## marcasite FeS2, +3% biaxial strain in the (001) plane, other dimensions held
HSE results
calculated minimum vertical band gap: 2.609 eV